Simulation summary

[hybrid DFT (HSE06)] MgO (Fm-3m), vacancy of Mg next to a vacancy of O, charge -1, spin 1/2, about C4v symmetry, nucleus: Mg with 5 O at 2.04 to 2.09 Å, with the most spin (remark: the isotropic part lacks core polarization): principal ²⁵Mg hyperfine value (smallest in size) = -20.0 MHz, principal ²⁵Mg hyperfine value (middle in size) = -20.0 MHz, principal ²⁵Mg hyperfine value (largest in size) = -26.3 MHz